Computed values

| crystal | case | theory | remark | result |
|---|---|---|---|---|
| polar orthorhombic (Pca21) Hf0.5Zr0.5O2 with Ga on 6.25% of the cation sites and compensating vacancies on 1.56% of the O sites | (001) film at 0% biaxial strain, one quasi-random Hf15Zr15Ga2O63 cell, uniform polarization reversal through the tetragonal structure | HSE06 on r²SCAN+rVV10 geometries | not checked against measurements | ferroelectric switching energy barrier 41.0 meV per formula unit |
| unsupported (011) nanosheet comprising 10 cationic layers of m-Hf$_{0.5}$Zr$_{0.5}$O$_2$ (P21/c) | Hf and Zr ordered on alternating planes, unpassivated | one-shot HSE06 on r²SCAN+rVV10 orbitals and geometries | not checked against measurements; the k-mesh can miss a band edge | electron affinity from the bulk CBM, averaged over both surfaces 1.60 eV |
| corundum (Al$_2$O$_3$) | interstitial tantalum, charge +3, atom: Al with 3 O at 1.76 Å, 2.5 Å from the defect | HSE06 ΔSCF on r²SCAN geometries | such values missed their lab check, which had only other elements | Al 2p core-level shift relative to the perfect crystal -0.39 eV |
| sphalerite-type AlN with Ca and Ge occupying 12.5% and 12.5% of the cation sublattice, respectively | fully relaxed, single Al$_{36}$Ca$_6$Ge$_6$N$_{48}$ SQS | HSE06 on r²SCAN+rVV10 geometries | not checked against measurements | relative energy (wurtzite phase = 0) 34.7 meV per formula unit |
| zinc-blende SiGe | oxygen–phosphorus complex (O$_{i}$–P$_{Ge}$), an ordered alloy, charge -1, atom: O with 2 Si at 1.72 to 1.73 Å, part of the defect | PBEsol ΔSCF on r²SCAN geometries | such values missed their lab check; one k-point can split like atoms by about 0.3 eV | O 1s BE shift referenced to the O_i defect with charge 0 -0.72 eV |
| hydrogenated amorphous silicon carbonitride (SiCN:H) with 21% H (modelled as Si46N32C26H28) | reaction Si-C + HF → Si-F + H-C of one molecule with one Si-C bond, at one 1.88 Å bond picked as typical, with the attacked Si bonded to 4 C, and the leaving C to 1 H and 3 Si at angles of 92°, 113° and 137° to the bond | r²SCAN+rVV10 | not checked against measurements; the glass is a bond-switching model; this glass's gap and easiest reactions may be those of defects | energy of the pre-reaction complex relative to the gas-phase molecule and the bare glass -0.14 eV |
| otherwise hydrogen-terminated GaN(0001) surface with one substitutional magnesium atom on the nearest same-sublattice top-layer site not bonded to the reaction site | reaction NH2* + H* → NH3(g) (recombinative desorption) at two neighbouring top atoms (Ga-NH2 and Ga-H), θ(H) = 3/4, in-plane cell area 1.05 nm² | r²SCAN+rVV10 | not checked against measurements; the surface rearranged as it relaxed | ΔE$_{rxn}$ (separated products) 0.37 eV; energy change of reaction up to the adsorbed products -1.09 eV; desorption energy of the gaseous product 1.46 eV |
| isolated neutral Ca–W atom pair | lowest-lying state found, measured from the free-atom dissociation limit | scalar-relativistic PBE0 | not checked against measurements; lacks spin-orbit coupling, which matters here | interaction energy ΔE$_{int}$ at 1.6 Å 9.565 eV; interaction energy ΔE$_{int}$ at 1.8 Å 3.973 eV; interaction energy ΔE$_{int}$ at 2 Å 1.793 eV; interaction energy ΔE$_{int}$ at 2.2 Å 0.695 eV; interaction energy ΔE$_{int}$ at 2.4 Å -0.102 eV; interaction energy ΔE$_{int}$ at 2.6 Å -0.711 eV |